Simulation summary

LDA predicts that TiN/HfO<sub>2</sub> (1.8 nm)/SiO<sub>2</sub> (0.75 nm) with 1 Al and 1 Y in the cap plane has a gate voltage at threshold of -0.392 V, a sheet carrier concentration in the channel of 17.2 10¹²/cm², an EWF of 3.82 eV and a W<sub>sep</sub> of 5.77 J/m2.
r2SCAN gives TiC on 1.8 nm HfO2 and 0.7 nm SiO2, oxygen plane with 3 vacant, contact plane with 4 vacant, second plane with 4 N a gate voltage at threshold of -0.269 V, a log10 of the gate leakage current density of -1.50 A/cm², a sheet carrier concentration in the channel of 15.8 10¹²/cm² and an EWF of 3.94 eV.
LDA predicts that WC/HfO<sub>2</sub>/SiO<sub>2</sub> (t_HfO<sub>2</sub> = 2.8 nm, t_SiO<sub>2</sub> = 0.4 nm, O plane with 1 N, contact plane with 2 Pt) has a gate voltage at threshold of 0.485 V, a log10 of the gate leakage current density of -7.80 A/cm², a sheet carrier concentration in the channel of 3.31 10¹²/cm², an EWF of 4.69 eV and a W<sub>sep</sub> of 5.11 J/m2.